Simulation summary

- monoclinic NbWS₄ (Cm, no. 8): PBE+D3(BJ) DOS within ~0.2 eV of E_F 0.450 states/eV per atom
- hexagonal GaVTe₄ (P6̄m2, no. 187), in the AlVTe₄ lattice: r²SCAN DOS within ~0.2 eV of E_F 0.567 states/eV per atom, degree of spin polarisation around E_F 12.29 %, maximum local spin moment 1.363 Bohr magnetons